When AcCo₂As₂ (I4/mmm, #139) is calculated with r²SCAN, the theoretical band gap is 0.00 eV.
We ran an optimally tuned hybrid with spin-orbit coupling and HSE06's permittivity on CaPtF6 (R-3) (permittivity: HSE06) and found that its theoretical band gap is 7.72 eV.
We ran HSE06 on Co(CN)₃ (Fm3̄m, #225) and found that its theoretical band gap is 5.28 eV.
Experiment gives AlF3 (R-3c) a band gap of 11.0 eV (approximate value). When AlF₃ (P6/mmm, #191) is calculated with HSE06, the theoretical band gap is 10.14 eV.
We ran HSE06 on La₂AsO₂ (P1̄, #2) and found that its theoretical band gap is 0.95 eV.
We ran r²SCAN on CsCl-type RhIn (Pm-3m) and found that its theoretical band gap is 0.00 eV.
We ran DD-r²SCANH with spin-orbit coupling on Rb3NaW2O8 (P-3m1) and found that its theoretical band gap is 8.72 eV.
When NaBi₃O₄Br₂ (Amm2, #38) is calculated with DD-r²SCANH with spin-orbit coupling, the theoretical band gap is 3.38 eV.